RhPtPd2Ga2, (110)-oriented film, about 7 Å thick (on the ordered crystal's own axes), with In for the outermost Ga / GGA-PBEsol / mean nearest-neighbor separation: 2.522 Å / thickness between the outermost atoms: 6.540 Å / shortest interatomic distance between a substituted site and the remainder of the film: 2.665 Å
(10-10)-oriented Cd3S2Se surface in P63mc, no. 186, 10.9 Å film / HSE / mean nearest-neighbor separation: 2.523 Å / distance between the top and bottom atomic planes of the slab: 9.278 Å / minimum interatomic distance: 2.416 Å
PrIrGe in Pnma, (010) surface, 4.4 Å film / GGA-PBEsol / mean nearest-neighbor separation: 2.526 Å / distance between the top and bottom atomic planes of the slab: 2.715 Å / minimum interatomic distance: 2.460 Å
(311)-oriented fcc platinum surface, 7.1 Å film / r²SCAN / mean nearest-neighbor separation: 2.669 Å / distance between the top and bottom atomic planes of the slab: 5.534 Å / minimum interatomic distance: 2.643 Å
(100)-oriented Sc4TiO4Se4 surface in C2/m, no. 12, 13.1 Å film / r²SCAN / mean nearest-neighbor separation: 2.222 Å / distance between the top and bottom atomic planes of the slab: 11.91 Å / minimum interatomic distance: 1.860 Å
CuBiS2 in Fdd2, (010) surface, 9.7 Å film / HSE / mean nearest-neighbor separation: 2.341 Å / distance between the top and bottom atomic planes of the slab: 8.692 Å / minimum interatomic distance: 2.244 Å
CaRhPtGa2 in P4/nmm, (100) surface, 8.5 Å film / r²SCAN / mean nearest-neighbor separation: 2.569 Å / distance between the top and bottom atomic planes of the slab: 6.649 Å / minimum interatomic distance: 2.406 Å
(100)-oriented V10Mn surface in C2/m, no. 12, 6.9 Å film / r²SCAN / mean nearest-neighbor separation: 2.411 Å / distance between the top and bottom atomic planes of the slab: 5.705 Å / minimum interatomic distance: 2.316 Å